DFT results

rev-vdW-DF2 predicts that CH3CH2OH adsorbed on Ru(0001) precovered with 11.8 F per nm² (1.02 nm² cell) has a d_min(O–Ru), adsorbate O to surface Ru of 2.06 Å, a r_max(C–H), adsorbate-internal bonds of 1.10 Å, a C-C bond length of the adsorbed species of 1.51 Å, an adsorbate C–O bond length of 1.47 Å and an adsorbate O–H bond length of 1.01 Å.